Formula	Space group	Case	expt.	Functional	Ionization potential (IP) [eV]
La2PbI2	P-3m1, #164	freestanding sheet, 3L	-	r2SCAN+D3(BJ)	4.53
CdS	R3m, #160	(11-20) slab, slab thickness = 8.2 Å	CdS (P63mc): ionisation energy = 7.21 eV	HSEsol	6.68
ZrSnSe4	Pmn2_1, #31	freestanding sheet, 3L	-	HSE06+D3(BJ)	6.35
Ag2AuGaF6	C2/m, #12	(010) slab, slab thickness = 4.3 Å	-	r2SCAN+D3(BJ)-ATM	6.62
LaYBi2	R-3m, #166	(11-20) slab, slab thickness = 4.5 Å	-	DFT (PBEsol)	4.02
Ba2GeO4	I4/mmm	(001) surface, 19.4 Å film	-	DFT (PBEsol)	3.15
chalcopyrite CdSnSb2	-	(110) slab, slab thickness = 4.6 Å	-	SCAN+rVV10	5.05
Ag2PdSnF8	P-1, #2	(110) slab, slab thickness = 11.2 Å	-	r2SCAN meta-GGA	6.77